Within DD-PBE0 on HSE06 geometries, the niobium interstitial (Nb_i) in Si-I (charge +2, spin 3/2, about Td symmetry, nucleus: Si with 4 Si at 2.35 to 2.36 Å, 6.1 Å from the atom with the most spin, mean of 24 alike) (remark: sensitive to the k-mesh) is found to have a Voronoi atomic spin population ρ of 0.009 electrons.